Calculated properties

PBEsol run on PbTiS3 (space group P4mm) finished: lowest optical phonon at the zone centre (negative if imaginary) = 28.36 cm⁻¹